DFT results

We ran r2SCAN on a Hf substitutional on Ti (HfTi) in tetragonal YTi₂Co₃ [P4/mmm] (1-in-8 replacement) (remark: doubtful: the cells may be in different spin or electronic states, so their differences needn't come from the stated change) and found that its substitution energy E_sub is -2.4 eV.
When a Pb substitutional on Ir (PbIr) in rhombohedral RhIrB₂O₆ [R3̄] (1-in-4 replacement) is calculated with SevenNet-l3i5 (machine-learned potential), the substitution energy E_sub is -1.3 eV.
When orthorhombic SnGeCSi₅ [P222] is calculated with HSE06 (remark: doubtful: it includes the strain energy of another functional's geometry), the mixing energy relative to SnGe₂Si₅ and SnC₂Si₅ in the P4̄2m structure is 58.94 meV/atom.
We ran WC on the (100) surface of FeCo5Ni2 [I4/mmm] (3.5 Å film) (remark: doubtful: it includes the strain energy of another functional's geometry) and found that its γ_surf is 3.2 J/m^2.
We ran r²SCAN+SOC on orthorhombic YPt₄Ge [Pmma] (remark: doubtful: it includes the strain energy of another functional's geometry) and found that its formation energy per atom is -0.8 eV atom⁻¹.
When monoclinic LaY₃Sn₄ [Cm] is calculated with r2SCAN, the average bond length from La to its 7 closest atoms is 3.293 Å and the average bond length from Y to its 7 closest atoms is 3.267 Å.
When Li substituting for Zn in a sheet of ZnIn2Se4 (1 in 4) is calculated with WC (remark: doubtful: the moment doesn't fit the electron count, so bands are partly filled on this k-mesh), the M_tot per cell is 0.633 μB and the largest single-site spin moment (m_max) is 0.075 μB.
We ran r²SCAN+D3(BJ)-ATM on the (110) surface of AgBSe2 [I-42d] (8.0 Å film) and found that its γ_surf is 0.3 J/m^2.